Computed values

crystal  space group  case  functional  VBM depth below vacuum [eV]  experiment
AcSBr  Pbca  (100) surface  r²SCAN+rVV10  6.29  -
MgH2F4  No. 14  (100) surface  r²SCAN+rVV10  10.38  -
Cs2YbI2Br2  I4/mmm  (001) surface  r²SCAN+rVV10  2.53  -
ordered HfNI0.5Cl0.5  No. 59  (001) surface  r²SCAN+D4  5.86  -
barium calcium antimonide BaCa4Sb3  No. 162  (0001) surface  PBE  1.75  -
calcium nitride CaN  No. 12  (31-1) surface  r²SCAN+rVV10  2.73  -
orthorhombic perovskite NaPaO3  -  (010) surface  r²SCAN+rVV10  5.05  -
ordered K0.5Na1.5ThP2  No. 164  (0001) surface  r²SCAN+rVV10  1.84  -
barium tin oxide Ba3SnO  No. 74  (121) surface  r²SCAN+rVV10  1.78  -
indium aluminum sulfide InAlS3  No. 62  (100) surface  r²SCAN+rVV10  7.09  -
Hf2N2Te  Immm  (001) surface  r²SCAN+rVV10  5.71  -
MgO (magnesium oxide)  No. 194  (10-10) surface  r²SCAN  3.60  MgO (Fm-3m): ionisation energy 9.1 eV (UPS)
InTeBr  No. 14  (100) surface  r²SCAN+rVV10  6.61  -
monoclinic scandium oxyfluoride  -  (100) surface  r²SCAN  7.67  -
lead bismuth telluride Pb7Bi2Te10  No. 166  (0001) surface  r²SCAN  5.77  -
chalcopyrite BeCN2  No. 122  (110) surface  r²SCAN  6.37  -
half-Heusler LaPdBi  -  (100) surface  r²SCAN  3.58  -
lithium platinum chloride Li2PtCl6  No. 162  (0001) surface  r²SCAN+rVV10  7.84  -
TaVO2(PO4)2  No. 85  (001) surface  r²SCAN  8.79  -
Lu2O2S (lutetium oxysulfide)  No. 164  (01-11) surface  r²SCAN  5.49  -
cesium palladium platinum selenide Cs2PdPt2Se4  No. 69  (001) surface  r²SCAN+rVV10  3.42  -
ordered Mg0.5Zn0.5Se  No. 115  (001) surface  r²SCAN+rVV10  6.44  -
sodium cobalt iridium sulfide Na2CoIrS4  No. 166  (01-18) surface, without spin polarization  r²SCAN+rVV10  4.44  -
delafossite CuTaN2  R-3m  (01-12) surface  r²SCAN+rVV10  5.05  -